Simulation summary

| compound | symmetry | observed | theory | result |
|---|---|---|---|---|
| Li₂HgGa | F4̄3m | - | DFT (r2SCAN) | lowest plasma energy ħω_p over all polarisations 7.07 eV; planar-surface αs 31 %; plasmonic quality factor −ε1/ε2 at 250 nm 1.33; R(250 nm) 67 %; T_vis (daylight, 10 nm thick film) 74 % |
| trifluorosilanol | C222₁ | - | DFT (r2SCAN) | average volume per atom 8.8 A^3/atom |
| RbErO2 | R-3m | - | DFT (r2SCAN) | formation enthalpy -3.01 eV atom⁻¹ |
| LiCaPd2Sb2 | P-3m1 | - | isotropic Eliashberg theory in PBEsol | Tc (isotropic Migdal–Eliashberg) 3.0 K |
| potassium calcium triiodide | Cmcm | - | r2SCAN+rVV10, averaged at 300 K | average hole effective mass 1.69 m_0 |
| Mo₄C₂H | Fd3̄m | - | DFT (r2SCAN) | magnetization M 0.00 μB/atom |
| GeAsTe₄I₃ | P3m1 | - | r2SCAN+D4 | crystallographic density Dx 5.59 g/cm³; decomposition energy (negative if stable) 40 meV per atom |
| LiCaFeAs₂ | P2/m | - | r2SCANh | r2SCANh band gap 1.16 eV; r²SCANh direct–fundamental gap difference 0.04 eV |
| Rh2O3(II)-type aluminum(III) oxide | - | Al2O3 (amorphous): electronic permittivity 3.2 | DFT (r2SCAN) | high-frequency dielectric constant ε∞ 3.18; lowest optical phonon frequency ω_opt(Γ) 214 cm⁻¹; highest Γ-point phonon frequency including LO–TO splitting 901 cm⁻¹; mean infrared-active phonon frequency 413 cm⁻¹ |
| LuCrC2 | Pnma | - | DFT (r2SCAN) | maximum on-site magnetic moment 0.80 μ_B; saturation magnetisation μ_0M_s 0.19 T; magnitude of the spin polarisation P at the Fermi energy 1 %; ferromagnetic stabilization energy relative to the lowest competing magnetic order 8 meV per magnetic atom |
| LiAlSi2O6 | C2/c | formation enthalpy -3053.5 kJ/mol (spodumene, 298.15 K) | DFT (r2SCAN) | formation enthalpy -3.03 eV atom⁻¹ |
| GaGeTe | R-3m | - | HSE06 with spin-orbit coupling | Eg,dir − Eg (HSE06+SOC) 0.00 eV; HSE06 band gap reduction due to spin-orbit coupling 0.09 eV |
| AgSbP₂Se₆ | R3̄ | - | DFT (r2SCAN) | high-frequency dielectric constant ε∞ 8.67; lowest optical phonon frequency ω_opt(Γ) 15 cm⁻¹; highest Γ-point phonon frequency including LO–TO splitting 459 cm⁻¹ |
| Mg₂Pd | I4/mcm | - | DFT-PBEsol | resistivity of a square wire of width 8 nm at room temperature 23.6 μΩ-cm |
| RbNaO | P4/nmm | - | r2SCAN+rVV10 | dn_avg/dP -0.14 10⁻³ per GPa; highest photoelastic stress coefficient 7.8 per TPa; maximum acousto-optic figure of merit M2 for longitudinal waves 0.67 10⁻¹⁵ s³/kg; max. Brillouin FOM (n⁷p²/ρv) 22.8 10⁻⁹ m² s/kg |
| BaSn₂(BO₃)₂ | P3̄ | - | DFT (r2SCAN) | crystallographic density Dx 4.18 g/cm³; atomization energy per atom 5.80 eV atom⁻¹ |
| Sn₃Bi₂Sb₆ | R3̄m | - | r2SCAN+rVV10, for the best-conducting or the mean polarisation | first plasmon energy Ep (best-conducting or mean polarisation) 14.94 eV |
| Cs₂GeI₃Br | Cmc2₁ | - | r2SCAN+rVV10 | magnetization M 0.00 μB/atom |
| Mg2ScSbO6 | R3 | - | DFT (r2SCAN) | dn_avg/dP -1.27 10⁻³ per GPa; highest photoelastic stress coefficient 3.54 per TPa; maximum acousto-optic figure of merit M2 for longitudinal waves 0.67 10⁻¹⁵ s³/kg; max. Brillouin FOM (n⁷p²/ρv) 6.0 10⁻⁹ m² s/kg |
| ordered In₀.₅Ga₀.₅S | P1̄ | - | DD-r2SCANH with spin-orbit coupling | calculated energy band gap 2.75 eV |
| NaCa₄Ta₃S₁₂ | P2₁/c | - | DFT (r2SCAN) | formation enthalpy -1.64 eV atom⁻¹ |
| Yb₃SbN | Pm3̄m | - | r2SCAN+rVV10 | calculated energy band gap 0.00 eV |
| ScZr₃S₆ | C2/m | - | r2SCAN, from the optical spectrum | Drude plasma frequency 3.86 eV |
| Na3LuF6 | Cm | - | DFT (r2SCAN) | high-frequency dielectric constant ε∞ 2.02 |